[HSE] YV₂Sn₂ (I4/mmm) (remark: doubtful: the cell is unstable against strain in DFT): Voigt–Reuss–Hill shear modulus = 40.18 GPa, VRH Young's modulus = 107.2 GPa, elastic stiffness c11 = 126.0 GPa, elastic stiffness c12 = 103.7 GPa, elastic stiffness c13 = 75.82 GPa, elastic stiffness c33 = 216.1 GPa
[MACE-MPA-0 (machine-learned potential)] Ca₂Mg₂SnGe (Imma): Voigt–Reuss–Hill shear modulus = 26.75 GPa, VRH Young's modulus = 66.23 GPa, max. Γ phonon freq. (computed cell) = 267.3 1/cm, formation energy referenced to the P4/nmm phases of CaMgSn and CaMgGe = 14.37 meV/atom, Poisson's ratio (Voigt–Reuss–Hill average) = 0.238, longitudinal sound speed in the polycrystalline material = 4.745 km/s
[PET-MAD-S 1.6 (machine-learned potential)] In₄NP₂As (P3m1): Voigt–Reuss–Hill shear modulus = 30.40 GPa, VRH Young's modulus = 79.86 GPa, elastic stiffness c11 = 110.6 GPa, elastic stiffness c12 = 52.48 GPa, elastic stiffness c13 = 44.06 GPa, elastic stiffness c33 = 141.2 GPa
[PET-OMAD-S (machine-learned potential)] Hf₃ZrH₈ (I4/mmm): Voigt–Reuss–Hill shear modulus = 28.36 GPa, VRH Young's modulus = 80.14 GPa, elastic stiffness c11 = 186.0 GPa, elastic stiffness c12 = 149.4 GPa, elastic stiffness c13 = 137.4 GPa, elastic stiffness c33 = 168.5 GPa